Computed values

Q: What does ωB97X-D3(BJ) give for gaseous FeF(CO)4⁻ (singlet, anion of: tetracarbonylfluoroiron)?
A: The Fe-F internuclear distance is 1.969 Å, the shortest center-to-ligand Fe-C distance is 1.753 Å, the longest center-to-ligand Fe–C distance is 1.802 Å, the smallest C–Fe–C bond angle is 94 deg, the maximum C-Fe-C angle is 120 deg and the smallest angle subtended at iron by its carbon and fluorine neighbours is 86 deg.

Task: estimate the ωB97X-D3(BJ) result for gaseous FeF2(CO)2 (name: dicarbonyldifluoroiron).
Answer: center–ligand internuclear distance R(Fe–F) 1.805 Å, center–ligand internuclear distance R(Fe–C) 2.180 Å, C–Fe–C angle 100 deg, smallest angle subtended at iron by its carbon and fluorine neighbours 99 deg, maximum C–Fe–F valence angle 101 deg and F–Fe–F angle 148 deg

Task: estimate the PBE0-D3(BJ) result for gaseous FeF2.
Answer: R(Fe-F), central atom-ligand 1.748 Å, IAO net atomic charge on the central iron atom 1.40 e and central-atom Fe charge from Bader charge analysis 1.44 e